{"formula": "tetragonal InNaO", "sg": "#123", "xc": "DFT-PBEsol", "density of states N(E) averaged over approximately E_F ± 0.4 eV [states/eV per atom]": 0.231, "maximum zone-centre vibrational frequency of the computational cell [cm⁻¹]": 322.9}
{"formula": "NbCo3", "sg": "Pm-3m", "case": "on the lattice of NbZn3", "xc": "DFT-PBEsol", "bulk modulus B [GPa]": 71}
{"formula": "tetragonal BAl2N2As", "sg": "#119", "xc": "PET-OMAD-S (machine-learned potential)", "remark": "without LO-TO splitting", "ω_max(Γ) [cm⁻¹]": 886}
{"formula": "wurtzite ZnO", "sg": "P63mc", "xc": "HSE06@PBE", "computed energy gap [eV]": 2.7, "lab value": "band gap 3.35 eV (hexagonal)"}
{"formula": "tetragonal Fe6PtGe", "sg": "#123", "xc": "SevenNet-l3i5 (machine-learned potential)", "remark": "doubtful: it relaxed to a cell whose proportions differ from the given one's by over 8%", "polycrystalline shear modulus in the Voigt-Reuss-Hill approximation [GPa]": 34.68, "VRH Young's modulus [GPa]": 95.80, "elastic stiffness c11 [GPa]": 159.0, "elastic stiffness c12 [GPa]": 112.4, "elastic stiffness c13 [GPa]": 125.0, "elastic stiffness c33 [GPa]": 168.9}
{"formula": "In3GaO6", "sg": "R3", "case": "+2% biaxial strain in the (0001) plane", "xc": "DFT (r2SCAN)", "electron effective mass [m0]": 0.18}
{"formula": "wurtzite InAs", "xc": "WC", "elastic stiffness c44 [GPa]": 21.07}
{"formula": "tetragonal Pb2GeSiO8", "sg": "#82", "xc": "r²SCAN+rVV10", "computed energy gap [eV]": 0.3}
{"formula": "PbZrO3", "sg": "P4mm", "xc": "DFT (r2SCAN)", "mean nearest-neighbour distance [angstrom]": 2.140, "length of lattice vector a [angstrom]": 4.138, "average nearest-neighbor distance at the 5-coordinate Zr site [angstrom]": 2.071}
{"formula": "orthorhombic Lu2Ni3Si5", "sg": "#72", "xc": "RPBE", "density of states N(E) averaged over approximately E_F ± 0.4 eV [states/eV per atom]": 0.275}
{"formula": "K2NiF4-type Ba2ZrO4", "xc": "DFT-PBE", "polycrystalline shear modulus in the Voigt-Reuss-Hill approximation [GPa]": 56.49, "VRH Young's modulus [GPa]": 143.9, "elastic stiffness c11 [GPa]": 206.4, "elastic stiffness c12 [GPa]": 52.36, "elastic stiffness c13 [GPa]": 63.93}
{"formula": "SrGa2O4", "sg": "Cc", "xc": "DFT (LDA)", "hole effective mass (harmonic mean over directions) [m0]": 1.374}